Calculated properties

a mean-field microkinetic model on r2SCAN+rVV10//rev-vdW-DF2 (worse than guessing on published processes) predicts that thermal ALD of Cu on Cu(111) from Cu(P(CH3)3)(acac), then (CH3)3CNH2 (doses: 10 Pa for 2 s then 100 Pa for 10 s, with 5 s purges, acac: acetylacetonate) (remark: this model missed its lab check; the model has no sink for the precursor's carbon, so any that stays limits growth; unlimited, CVD-like growth from an endless supply of gas; not yet steady) has a net Cu growth per cycle (100 °C) of 1700 atoms/nm².